Calculated properties

Crystal  Space group  Case  Method  Remark  Result
MgPb2HgTe4  Pm  -  DFT (PBEsol)  -  cell volume per atom 34.9 Å³ per atom
AlB₄P₄Sb  I4̄, no. 82  -  PET-OMat-S (machine-learned potential)  -  stiffness matrix element C44 110.3 GPa; VRH Poisson's ratio 0.193; theoretical Vickers hardness (H_v, empirical model) 14.21 GPa; v_L (polycrystal) 8.277 km/s; shear sound speed (polycrystalline) 5.108 km/s; θ_D from elastic constants 687.3 K
Cu2SiO4  I-42d  +1.6% biaxial strain in the (001) plane, other dimensions held  HSE03  doubtful  theoretical bandgap energy 2.25 eV
KAgN₂S₆  R3m, no. 160  -  SOGGA  -  E_form 0.28 eV atom⁻¹
TiZr₂Ru  I4/mmm, no. 139  -  GAM  -  cell volume per atom 19.0 Å³ per atom
HgGa4P4S  R3m  -  PET-OMAD-S (machine-learned potential)  -  cell volume per atom 20.9 Å³ per atom
MgZnS₂  I4̄2d, no. 122  uniaxially strained by +1% along [110]  HSE06 hybrid DFT  -  theoretical bandgap energy 3.85 eV
Zr₃Ti₃Te₄  Amm2, no. 38  uniaxially strained by -1% along [100]  r²SCAN+D3(BJ)  -  lowest optical phonon frequency at Γ (imaginary shown as negative) 64.08 cm-1
TiSnPtSe₆  P3m1, no. 156  -  optB88-vdW  -  cell volume per atom 23.6 Å³ per atom
GaAl₃BAs₅  R3m, no. 160  +0.75% equibiaxial strain in (0001)  PET-MAD-S 1.6 (machine-learned potential)  -  lowest optical phonon frequency at Γ (imaginary shown as negative) 50.44 cm-1
W3Te4S2  P1  -  rev-vdW-DF2  doubtful: it includes the strain energy of another functional's geometry  enthalpy of mixing ΔH_mix from the R3m end members WS₂ and WTe₂ 17.84 meV atom⁻¹
CdZrN₂  R3̄m, no. 166  -  DFT-LDA  -  cell volume per atom 12.4 Å³ per atom